mTASK run on Nb6CoRh in Pm-3, No. 200 finished: R(589 nm) = 67.16 %, refractive index at a wavelength of 589 nm = 3.850, Im(ñ) at 589 nm = 4.835, refractive index at a wavelength of 193 nm = 1.674, Im(ñ) at 193 nm = 2.840
DFT-r2SCAN run on Y3PdCd2 in P4/mmm finished: R(589 nm) = 45.17 %, refractive index at a wavelength of 589 nm = 2.293, Im(ñ) at 589 nm = 2.425, refractive index at a wavelength of 193 nm = 1.127, Im(ñ) at 193 nm = 2.033
rSCAN run on Hf6PtAl2 in P-62m, No. 189, +1.6% uniaxial strain along [1-100] finished: R(589 nm) = 49.99 %, refractive index at a wavelength of 589 nm = 3.835, Im(ñ) at 589 nm = 2.701, refractive index at a wavelength of 193 nm = 1.618, Im(ñ) at 193 nm = 1.952
DFT-r2SCAN run on Ge5MgSe4Te2 in Pmm2, No. 25 finished: R(589 nm) = 54.36 %, refractive index at a wavelength of 589 nm = 4.320, Im(ñ) at 589 nm = 3.092, refractive index at a wavelength of 193 nm = 0.967, Im(ñ) at 193 nm = 2.115
DFT-PBEsol run on NbIrAgAl in P42/mmc, No. 131 finished: R(589 nm) = 48.12 %, refractive index at a wavelength of 589 nm = 3.308, Im(ñ) at 589 nm = 2.636, refractive index at a wavelength of 193 nm = 1.774, Im(ñ) at 193 nm = 2.518
DFT-PBEsol run on AgRu in P4/mmm, No. 123, on the lattice of AgCu finished: R(589 nm) = 76.25 %, refractive index at a wavelength of 589 nm = 2.128, Im(ñ) at 589 nm = 5.104, refractive index at a wavelength of 193 nm = 0.986, Im(ñ) at 193 nm = 1.841
G0W0+BSE run on Ge2SiN4 in I-42d, -2% uniaxial strain along [001] finished: R(589 nm) = 14.42 %, refractive index at a wavelength of 589 nm = 2.224
DFT-PBEsol run on MnFe6Al5 in Cmmm finished: R(589 nm) = 59.60 %, refractive index at a wavelength of 589 nm = 3.188, Im(ñ) at 589 nm = 3.745, refractive index at a wavelength of 193 nm = 1.932, Im(ñ) at 193 nm = 1.907
DFT-PBEsol run on Ti2SnP in P63/mmc, No. 194 finished: R(589 nm) = 49.64 %, refractive index at a wavelength of 589 nm = 3.331, Im(ñ) at 589 nm = 2.775, refractive index at a wavelength of 193 nm = 1.096, Im(ñ) at 193 nm = 2.379
DFT-PBEsol run on CoNiC2 in Pm finished: R(589 nm) = 57.94 %, refractive index at a wavelength of 589 nm = 2.639, Im(ñ) at 589 nm = 3.443, refractive index at a wavelength of 193 nm = 2.173, Im(ñ) at 193 nm = 2.028
SG4 run on ZrTa2Al4 in I4/mmm, No. 139 finished: R(589 nm) = 53.00 %, refractive index at a wavelength of 589 nm = 3.474, Im(ñ) at 589 nm = 3.090, refractive index at a wavelength of 193 nm = 1.683, Im(ñ) at 193 nm = 2.823
SG4 run on HfTaSi4C6 in Cm, No. 8 finished: R(589 nm) = 30.34 %, refractive index at a wavelength of 589 nm = 3.372, Im(ñ) at 589 nm = 0.497, refractive index at a wavelength of 193 nm = 2.171, Im(ñ) at 193 nm = 1.606
DFT-PBEsol run on TaTi2C in Cmmm, on the lattice of HfTi2C finished: R(589 nm) = 51.61 %, refractive index at a wavelength of 589 nm = 3.115, Im(ñ) at 589 nm = 2.970, refractive index at a wavelength of 193 nm = 1.542, Im(ñ) at 193 nm = 2.194
DFT-r2SCAN run on Sr2Mo3O8 in C2/m, No. 12, on the lattice of Sr2Ti3O8 (remark: doubtful: a control may not isolate what it is meant to, or may not be quite as described) finished: R(589 nm) = 17.56 %, refractive index at a wavelength of 589 nm = 1.874, Im(ñ) at 589 nm = 0.913, refractive index at a wavelength of 193 nm = 2.109, Im(ñ) at 193 nm = 1.000
DFT-r2SCAN run on Au6InSn in P-6m2, No. 187 (remark: doubtful: two programs disagree under PBEsol) finished: R(589 nm) = 71.03 %, refractive index at a wavelength of 589 nm = 1.585, Im(ñ) at 589 nm = 3.898, refractive index at a wavelength of 193 nm = 1.399
rSCAN run on AgAl3 in P63/mmc, No. 194 finished: R(589 nm) = 87.65 %, refractive index at a wavelength of 589 nm = 1.217, Im(ñ) at 589 nm = 5.874, refractive index at a wavelength of 193 nm = 0.450, Im(ñ) at 193 nm = 1.660
DFT-r2SCAN run on MoIr in Pmma, on the lattice of NbIr finished: R(589 nm) = 64.60 %, refractive index at a wavelength of 193 nm = 0.956
DFT-r2SCAN run on FePdP in P4/nmm, No. 129 finished: R(589 nm) = 45.06 %, refractive index at a wavelength of 193 nm = 1.821, Im(ñ) at 193 nm = 1.640
DFT-PBEsol run on TaMoN in P4/nmm, +2% uniaxial strain along [001] (remark: doubtful: two programs disagree under PBEsol) finished: R(589 nm) = 47.11 %, Im(ñ) at 589 nm = 2.523, Im(ñ) at 193 nm = 2.281
DFT-r2SCAN run on CoTi3Cu4 in P4mm, No. 99, on the lattice of CoNi3Cu4 finished: R(589 nm) = 61.64 %, refractive index at a wavelength of 589 nm = 3.068, refractive index at a wavelength of 193 nm = 1.201
DFT-r2SCAN run on MoRu5 in Cmmm, No. 65, at 3 GPa finished: R(589 nm) = 70.94 %, refractive index at a wavelength of 589 nm = 3.675, Im(ñ) at 589 nm = 5.361, refractive index at a wavelength of 193 nm = 0.754, Im(ñ) at 193 nm = 2.643
DFT-r2SCAN run on paramelaconite (Cu4O3) finished: R(589 nm) = 28.73 %, refractive index at a wavelength of 589 nm = 2.852, Im(ñ) at 589 nm = 1.082, refractive index at a wavelength of 193 nm = 1.258, Im(ñ) at 193 nm = 1.464
DFT-PBEsol run on In4Bi in P-3m1, +3.6% shear strain between [0001] and [11-20] finished: R(589 nm) = 86.56 %, refractive index at a wavelength of 589 nm = 1.534, Im(ñ) at 589 nm = 6.264, refractive index at a wavelength of 193 nm = 0.153, Im(ñ) at 193 nm = 1.889
DFT-PBEsol run on IrGa in Pnma, No. 62, on the lattice of IrSi finished: R(589 nm) = 48.84 %, refractive index at a wavelength of 589 nm = 2.954, Im(ñ) at 589 nm = 2.732, refractive index at a wavelength of 193 nm = 2.174, Im(ñ) at 193 nm = 1.802
r²SCAN+rVV10 run on B19 TiPt finished: R(589 nm) = 48.41 %, refractive index at a wavelength of 589 nm = 3.188, Im(ñ) at 589 nm = 2.679, refractive index at a wavelength of 193 nm = 1.569, Im(ñ) at 193 nm = 2.330
DFT-PBEsol run on Lu3ScSb4 in Pm-3m, No. 221, -3% uniaxial strain along [111] finished: R(589 nm) = 44.34 %, refractive index at a wavelength of 589 nm = 3.599, refractive index at a wavelength of 193 nm = 1.512, Im(ñ) at 193 nm = 2.104
TM run on PdPt3Sn8 in Pm-3m, No. 221 finished: R(589 nm) = 60.70 %, Im(ñ) at 589 nm = 3.767, Im(ñ) at 193 nm = 2.356
DFT-PBEsol run on TaW2B4 in Immm, No. 71, +2.25% shear strain between [100] and [010] (remark: doubtful: the differences between the cells may be largely numerical noise or rounding) finished: R(589 nm) = 68.19 %, refractive index at a wavelength of 589 nm = 2.719, Im(ñ) at 589 nm = 4.512, refractive index at a wavelength of 193 nm = 2.190, Im(ñ) at 193 nm = 2.298
DFT-r2SCAN run on In4PBi2Sb in I-4, No. 82 finished: R(589 nm) = 39.71 %, refractive index at a wavelength of 589 nm = 3.483, Im(ñ) at 589 nm = 1.735, refractive index at a wavelength of 193 nm = 0.874, Im(ñ) at 193 nm = 2.116
SCAN run on TaZr2TiN2 in Amm2, No. 38 finished: R(589 nm) = 49.84 %, refractive index at a wavelength of 589 nm = 3.309, Im(ñ) at 589 nm = 2.797, refractive index at a wavelength of 193 nm = 1.879, Im(ñ) at 193 nm = 2.110
TM run on CrRh2Pb in I4/mmm, +2% biaxial strain in the (001) plane, other dimensions held finished: R(589 nm) = 63.35 %, refractive index at a wavelength of 589 nm = 3.335, Im(ñ) at 589 nm = 4.196, refractive index at a wavelength of 193 nm = 1.594, Im(ñ) at 193 nm = 2.186
rev-vdW-DF2 run on H4NiO2I2 in Pmna, No. 53, at 2.5 GPa finished: R(589 nm) = 25.43 %, refractive index at a wavelength of 589 nm = 2.333, Im(ñ) at 589 nm = 1.186, Im(ñ) at 193 nm = 1.212